Mn<sub>5</sub>VTa<sub>4</sub> [P4/mmm, #123] | PET-OMat-S (machine-learned potential) | C<sub>44</sub> 78.51 GPa | Voigt-Reuss-Hill Poisson ratio ν<sub>VRH</sub> 0.302 | polycrystalline longitudinal sound velocity 5.386 km/s | transverse acoustic velocity v<sub>T</sub> in polycrystalline form 2.866 km/s | Θ<sub>D</sub> (elastic) 396.5 K
Ag<sub>2</sub>SiTe<sub>3</sub> (010) [P2<sub>1</sub>/c, #14], 10.9 Å film | hybrid DFT (HSE06) | calculated bandgap energy 1.47 eV
Al<sub>3</sub>Ni<sub>2</sub>Co<sub>4</sub>Ti<sub>3</sub> [P4mm, #99], neutral Ti-on-Ni antisite (13-fold site), 48-atom cell | DFT (r2SCAN) (remark: doubtful) | net spin magnetisation per cell 10.3 μ_B | largest atomic spin magnetic moment 1.443 μ_B
Al<sub>4</sub>CdAs<sub>4</sub>S [Cm, #8] | DFT (r2SCAN) | photon energy at which the absorption coefficient reaches 10 μm⁻¹ 3.233 eV | reflectance R at λ = 589 nm 26.44 % | index of refraction n for 589 nm light 3.117 | extinction coefficient κ (λ = 589 nm) 0.011 | index of refraction n for 193 nm light 1.590 | extinction coefficient κ (λ = 193 nm) 2.493
InB<sub>2</sub>P<sub>2</sub>As [P3m1, #156] | DFT (PBEsol) | DOS within ~0.2 eV of E<sub>F</sub> 0.221 states/eV per atom | Voigt–Reuss–Hill shear modulus 42.12 GPa | Young's modulus E in the Hill approximation 109.9 GPa | C<sub>11</sub> 144.3 GPa | C<sub>12</sub> 25.54 GPa | C<sub>13</sub> 86.71 GPa
ordered W<sub>1.5</sub>Mo<sub>0.5</sub>Cr [P4/mmm, #123] | vdW-DF2 (remark: doubtful: it includes the strain energy of another functional's geometry) | heat of formation 0.10 eV atom⁻¹
Bi<sub>2</sub>ScLaO<sub>6</sub> [R3, #146], Sn substituting for Bi (site 2 of 2), 1 in 6 | DFT (LDA) (remark: doubtful: it includes the strain energy of another functional's geometry) | substitutional energy 0.07 eV
Hg<sub>3</sub>Cd<sub>5</sub>Se<sub>4</sub>Te<sub>4</sub> [Pm, #6], P substituting for Te (site 1 of 4), 1 in 8 | DFT (r2SCAN) | substitutional energy 1.68 eV
Ti4C3S [P63/mmc], N substituting for C (site 2 of 2), 16.7% N | DFT (PBEsol) | DOS within ~0.4 eV of E<sub>F</sub> 0.349 states/eV per atom
Cu2ZrS3 [C2/m] | r²SCAN+D3(BJ)-ATM | calculated bandgap energy 0.67 eV
AuNi<sub>4</sub>La<sub>2</sub>Sb<sub>3</sub> [P-4m2, #115], neutral Ni vacancy (site 1 of 3), 30-atom cell, from the pure elements | DFT (r2SCAN) | formation energy 0.15 eV
Ga<sub>2</sub>BaSe<sub>4</sub> [Cccm, #66] | DFT (LDA) | electron effective mass 0.37 m_e